Computed values

HSE06@PBE gives a sheet of BiSbTe3 (R3m) (3 layers) a calculated energy band gap of 0.56 eV.
DFT (PBE) predicts that MgZnO2 (11-20) (P3m1) (6.6 Å film) has an E_vac − E_VBM of 5.81 eV.
rev-vdW-DF2 predicts that a sheet of ReAg2Cl6 (R-3) (1 layer) has a net spin moment of 0.33 μB per atom.
PBE+D3(BJ) gives a neutral Mo-site vacancy (V_Mo) (site 1 of 2) in WMo3S6Se2 (P-6m2) (36-atom cell) an average displacement of first-nearest-neighbor atoms away from the defect site of 0.051 Å and a largest atomic shift in the host crystal of 0.081 Å.
PET-MAD-S 1.6 (machine-learned potential) gives a neutral Te-site vacancy (V_Te) in pyrite CuTe2 (24-atom cell, Te-rich) a formation energy E_f of 0.83 eV.
DFT (PBEsol) gives PbSiO3 (Pm-3m) a lattice constant a of 3.707 Å.
PBE+D3(BJ) predicts that a sheet of 1T-TiSe2 (P-3m1) (5 layers) has a cleaving energy of 0.62 J/m2.
DFT (r2SCAN) predicts that Sn4S5Se3 (R3m) has a m_e* of 0.37 m_0.